Computed values

DFT (PBE) run on B2 AlRh(110) surface, 10.6 Å film finished: γ_surf = 1.75 J/m2
PET-OMAD-S (machine-learned potential) run on trigonal Al2O3(0001) surface (space group P3_121), 11.0 Å film finished: γ_surf = 1.48 J/m2 [experimental value: Al2O3 (phase not stated): mean surface energy = 0.905 J/m² (face)]
MACE-MPA-0 (machine-learned potential) run on trigonal AlCCrTi(10-10) surface (space group P-3m1), 12.8 Å film finished: γ_surf = 2.66 J/m2
DFT (PBEsol) run on orthorhombic GeHfO4(100) surface (space group Cmmm), 12.9 Å film (remark: doubtful: it includes the strain energy of another functional's geometry) finished: γ_surf = 0.99 J/m2
rev-vdW-DF2 run on NbAs (space group I41md), (100) surface, 8.6 Å film (remark: doubtful: it includes the strain energy of another functional's geometry) finished: γ_surf = 2.49 J/m2
vdW-DF-C09 run on PtPd2Hg (space group C2/m), (010) surface, 5.8 Å film (remark: doubtful: it includes the strain energy of another functional's geometry) finished: γ_surf = 2.07 J/m2
revPBE+D3 run on CsCl-type CsI(110) surface (space group Pm-3m), 6.6 Å film (remark: doubtful: it includes the strain energy of another functional's geometry) finished: γ_surf = 0.25 J/m2
MEAM (force field) run on L10 FeNi (space group P4/mmm), (110) surface, 3.5 Å film finished: γ_surf = 2.06 J/m2
PET-OMat-S (machine-learned potential) run on ScGaAlN3 (space group P3m1), (11-20) surface, 9.2 Å film finished: γ_surf = 2.02 J/m2
MACE-MPA-0 (machine-learned potential) run on In2GaAs2Sb (space group P3m1), (11-20) surface, 8.8 Å film finished: γ_surf = 0.36 J/m2
DFT (LDA) run on NaFeAs (space group P4/nmm), (100) surface, 3.9 Å film (remark: doubtful: it includes the strain energy of another functional's geometry) finished: γ_surf = 1.20 J/m2
DFT (PBEsol) run on orthorhombic FeSSe(100) surface (space group Pmn2_1), 3.5 Å film (remark: doubtful) finished: γ_surf = 1.06 J/m2